Computed values

Calculations on intermetallic NiPd6Sn [No. 123] with PBEsol yield a total magnetic moment per atom of 0.00 μB per atom.
With r2SCAN+U, we obtain for the nickel indium oxide NiIn3O6 [No. 14] a total magnetic moment per atom of 0.00 μB per atom.
With r2SCAN, we obtain for the neodymium molybdenum oxide NdMo2O7 [No. 62] (remark: 4f moments left out) a total magnetic moment per atom of 0.00 μB per atom.
Calculations on Sr4SnO5 [P21/m] with r2SCAN yield a total magnetic moment per atom of 0.00 μB per atom.
Calculations on Ba4MnFeHfTaO11F [No. 131] with r2SCAN yield a total magnetic moment per atom of 0.00 μB per atom.
With r2SCAN, we obtain for PtMoO5 [P21/c] a total magnetic moment per atom of 0.00 μB per atom.
With r2SCAN, we obtain for InWO3 [Pmc21] a total magnetic moment per atom of 0.00 μB per atom.
Calculations on chalcopyrite ZnSnAs2 with r2SCAN+rVV10 yield a total magnetic moment per atom of 0.00 μB per atom.
With r2SCAN, we obtain for SrMgZr3CN4 [No. 160] a total magnetic moment per atom of 0.00 μB per atom.
Calculations on the tin iridium oxide SnIrO4 [No. 13] with r2SCAN+rVV10 yield a total magnetic moment per atom of 0.00 μB per atom.
Calculations on NbVMn4 [F-43m] with PBEsol yield a total magnetic moment per atom of 0.00 μB per atom.
Calculations on the magnesium vanadium selenide MgV2Se4 [No. 12] with r2SCAN+rVV10 yield a total magnetic moment per atom of 0.57 μB per atom.
Calculations on intermetallic ScSn2Bi3 [No. 55] with r2SCAN+rVV10 yield a total magnetic moment per atom of 0.00 μB per atom.
Calculations on Zn2MnWS6 [P3] with r2SCAN+rVV10 yield a total magnetic moment per atom of 0.00 μB per atom.
Calculations on Mg9Sb4As2 [No. 12] with HSE06+D3 yield a total magnetic moment per atom of 0.00 μB per atom.
With r2SCAN+rVV10, we obtain for Sr2Au2SbAs [No. 59] a total magnetic moment per atom of 0.00 μB per atom.
Calculations on the sodium lanthanum vanadium oxide NaLaV2O6 [No. 225] with r2SCAN yield a total magnetic moment per atom of 0.00 μB per atom.
Calculations on the chromium vanadium oxide CrVO5 [No. 85] with r2SCAN+U yield a total magnetic moment per atom of 0.00 μB per atom.
Calculations on the zirconium titanium nitride Zr2TiN4 [No. 36] with r2SCAN yield a total magnetic moment per atom of 0.00 μB per atom.
With r2SCAN, we obtain for NaTa3O5F [No. 71] a total magnetic moment per atom of 0.00 μB per atom.
With r2SCAN+rVV10, we obtain for intermetallic Cr2SnBi4 [No. 2] a total magnetic moment per atom of 0.00 μB per atom.
With r2SCAN+U, we obtain for the iridium vanadium oxide IrVO3 [No. 129] (remark: the magnetic order is undecided) a total magnetic moment per atom of 0.02 μB per atom.
Calculations on the strontium gold tin fluoride SrAuSnF7 [No. 10] with r2SCAN yield a total magnetic moment per atom of 0.00 μB per atom.
Calculations on CoO [Pm-3n] with r2SCAN+U yield a total magnetic moment per atom of 0.00 μB per atom.